Task: estimate the PBEsol at r²SCAN's lattice result for an O_i center in AsGa (charge 0, C1 symmetry).
Answer: length of the O–As bond at the defect center in a supercell of 64 lattice sites with single-k-point sampling 1.782 Å